First-principles data

Crystal & Space group & Method & Inverse screening radius [Å⁻¹] \\
\hline
SrZn2P2 & P-3m1 & a fit to the RPA's screening (on r2SCAN's bands) & 1.26 \\